First-principles data

Q: What does an optimally tuned hybrid (PBE-based, with a spin-orbit correction) give for TcAs4 (Cc, no. 9)?
A: The theoretical energy difference ΔEg between the smallest direct and fundamental band gaps using the optimally tuned (OT) hybrid is 0.44 eV.

Q: What does an optimally tuned hybrid (PBE-based, with a spin-orbit correction) give for TlPbI3 (Cmcm)?
A: The theoretical energy difference ΔEg between the smallest direct and fundamental band gaps using the optimally tuned (OT) hybrid is 0.00 eV.

Task: estimate the an optimally tuned hybrid (PBE-based, with a spin-orbit correction) result for ZnInAsTe (R3m).
Answer: theoretical energy difference ΔEg between the smallest direct and fundamental band gaps using the optimally tuned (OT) hybrid 0.00 eV

Task: estimate the an optimally tuned hybrid (PBE-based, with a spin-orbit correction) result for CaLuAgTe3 (P2_1/m, no. 11).
Answer: theoretical energy difference ΔEg between the smallest direct and fundamental band gaps using the optimally tuned (OT) hybrid 0.19 eV

Q: What does an optimally tuned hybrid (PBE-based) give for potassium cyanide (KCN) (C2/m, no. 12)?
A: The theoretical energy difference ΔEg between the smallest direct and fundamental band gaps using the optimally tuned (OT) hybrid is 0.01 eV, the tuned fraction of short-range exact exchange is 40.5 % and the quadratic spread of the Wannier function used to tune the functional is 4.73 Å².

Q: What does an optimally tuned hybrid (PBE-based, with a spin-orbit correction) give for Cs6GaSb3 (P21/m)?
A: The theoretical energy difference ΔEg between the smallest direct and fundamental band gaps using the optimally tuned (OT) hybrid is 0.13 eV.

Task: estimate the an optimally tuned hybrid (PBE-based, with a spin-orbit correction) result for yttrium orthoaluminate perovskite.
Answer: theoretical energy difference ΔEg between the smallest direct and fundamental band gaps using the optimally tuned (OT) hybrid 0.00 eV

Task: estimate the an optimally tuned hybrid (PBE-based, with a spin-orbit correction) result for chalcopyrite lithium gallium telluride (I-42d, no. 122).
Answer: theoretical energy difference ΔEg between the smallest direct and fundamental band gaps using the optimally tuned (OT) hybrid 0.11 eV